Calculated properties

The (010) surface of BaGd2NiO5 (Immm) was studied in DFT (r2SCAN), where its E_ad of CO on a metal(loid) cation equals -0.31 eV.

The (10-14) surface of CaVO2 (R-3m) was studied in r2SCAN+U, where its E_ad of CO on a metal(loid) cation equals -1.17 eV.

Within DFT (r2SCAN), the (010) surface of brownmillerite Sr2In2O5 is found to have an E_ad of CO on a metal(loid) cation of -0.34 eV.

The (10-12) surface of Mg2VO3 (P-3m1) (on: cation, u: V 3) was studied in r2SCAN+U with 3 eV on V, where its E_ad of CO on a metal(loid) cation equals -0.82 eV, its E_ad of H2O on a metal(loid) cation equals -0.69 eV and its relative energy of adsorption ΔE_ad(CO) − ΔE_ad(H2O) at a surface metal or metalloid ion equals -0.14 eV.

Within r2SCAN+U, the (010) surface of Fe5O7 (Cm) is found to have an E_ad of CO on a metal(loid) cation of -0.60 eV.

The (121) surface of perovskite DyVO3 was studied in r2SCAN+U, where its E_ad of CO on a metal(loid) cation equals -0.86 eV.

The (10-4) surface of Magnéli phase V9O17 was studied in r2SCAN+U, where its E_ad of CO on a metal(loid) cation equals -1.00 eV.

The (001) surface of Mg4VO5 (I4/m) (on: cation, u: V 3) was studied in r2SCAN+U with 3 eV on V, where its E_ad of CO on a metal(loid) cation equals -0.85 eV, its E_ad of H2O on a metal(loid) cation equals -0.66 eV and its relative energy of adsorption ΔE_ad(CO) − ΔE_ad(H2O) at a surface metal or metalloid ion equals -0.19 eV.

The (10-1) surface of double perovskite Sr2NdTaO6 was studied in DFT (r2SCAN), where its E_ad of CO on a metal(loid) cation equals -0.38 eV.

The (201) surface of TiV2O4 (Cmmm) (on: cation, u: V 3.5) was studied in r2SCAN+U with 3.5 eV on V, where its E_ad of CO on a metal(loid) cation equals -0.68 eV, its E_ad of H2O on a metal(loid) cation equals -0.79 eV and its relative energy of adsorption ΔE_ad(CO) − ΔE_ad(H2O) at a surface metal or metalloid ion equals 0.11 eV.

The (100) surface of Rb2V3O8 (P4bm) was studied in DFT (r2SCAN), where its E_ad of CO on a metal(loid) cation equals -0.19 eV.

The (010) surface of LaYTi2O6 (Pmc2_1) was studied in r2SCAN+U, where its E_ad of CO on a metal(loid) cation equals -1.25 eV.

The (11-20) surface of strontium orthoborate (R-3c) (on: cation) was studied in DFT (r2SCAN), where its E_ad of CO on a metal(loid) cation equals -0.39 eV.

Within r2SCAN+U with 5 eV on Fe, the (001) surface of Fe7Si4O16 (P21/c) (on: cation, u: Fe 5) is found to have an E_ad of CO on a metal(loid) cation of -0.80 eV, an E_ad of H2O on a metal(loid) cation of -1.34 eV and a relative energy of adsorption ΔE_ad(CO) − ΔE_ad(H2O) at a surface metal or metalloid ion of 0.54 eV.

Within DFT (r2SCAN), the (11-1) surface of BaSrCaWO6 (Cm) is found to have an E_ad of CO on a metal(loid) cation of -0.34 eV.

The (01-11) surface of Sr3MnTi2O9 (P-3m1) (on: cation) was studied in r2SCAN+U, where its E_ad of CO on a metal(loid) cation equals -0.66 eV.

The (0001) surface of Sc3RhO6 (R-3) was studied in DFT (r2SCAN), where its E_ad of CO on a metal(loid) cation equals -2.32 eV.

The (100) surface of Ni4TiGeO8 (F-43m) was studied in r2SCAN+U, where its E_ad of CO on a metal(loid) cation equals -0.63 eV.

The (101) surface of strontium nickel molybdate (I4/m) was studied in r2SCAN+U, where its E_ad of CO on a metal(loid) cation equals -0.65 eV.

Within DFT (r2SCAN), the (0001) surface of 6H hexagonal perovskite Ba3SrTa2O9 is found to have an E_ad of CO on a metal(loid) cation of -0.32 eV.

Within r2SCAN+U, the (110) surface of NiFe2O4 (P4122) (on: cation) is found to have an E_ad of CO on a metal(loid) cation of -0.60 eV and an E_ad of H2O on a metal(loid) cation of -0.67 eV.

The (110) surface of FeSiO3 (C2/c) was studied in r2SCAN+U, where its E_ad of CO on a metal(loid) cation equals -0.56 eV.

Within r2SCAN+U with 4 eV on Fe, the (10-1) surface of FeO (C2/c) (on: cation, u: Fe 4) is found to have an E_ad of CO on a metal(loid) cation of -0.32 eV, an E_ad of H2O on a metal(loid) cation of -0.49 eV and a relative energy of adsorption ΔE_ad(CO) − ΔE_ad(H2O) at a surface metal or metalloid ion of 0.17 eV.

The (111) surface of Co2Te3O8 (C2/c) (on: cation) was studied in r2SCAN+U, where its E_ad of CO on a metal(loid) cation equals -0.63 eV, its E_ad of H2O on a metal(loid) cation equals -0.91 eV and its relative energy of adsorption ΔE_ad(CO) − ΔE_ad(H2O) at a surface metal or metalloid ion equals 0.28 eV.

Within r2SCAN+U, the (110) surface of FeTiSbO6 (P4_2nm) is found to have an E_ad of CO on a metal(loid) cation of -0.55 eV.

The (02-21) surface of rhombohedral bismuth ferrite (R3c) was studied in r2SCAN+U, where its E_ad of CO on a metal(loid) cation equals -0.35 eV.

Within r2SCAN+U with 3 eV on V, the (10-12) surface of Ca2VO3 (P-3m1) (on: cation, u: V 3) is found to have an E_ad of CO on a metal(loid) cation of -0.77 eV.

The (211) surface of iron orthogermanate (Fd-3m) (on: cation) was studied in r2SCAN+U, where its E_ad of CO on a metal(loid) cation equals -1.03 eV.

Within r2SCAN+U, the (100) surface of trivanadium heptoxide (C2/c) is found to have an E_ad of CO on a metal(loid) cation of -0.50 eV.

Within r2SCAN+U, the (110) surface of Sr3V5O12 (Ia-3d) is found to have an E_ad of CO on a metal(loid) cation of -1.03 eV.

Within r2SCAN+U, the (010) surface of ScV2O6 (Cm) is found to have an E_ad of CO on a metal(loid) cation of -0.45 eV.